{"compound": "rhombohedral Sb2Se2Te", "space_group": "#160", "system": "2D sheet, 3 ML", "method": "vdW-DF-cx", "remark": "doubtful", "work function [eV]": 5.55}